monoclinic In<sub>2</sub>Ge<sub>2</sub>O<sub>7</sub>(110), 15.7 Å film by DFT (PBE) → VBM depth below vacuum 7.24 eV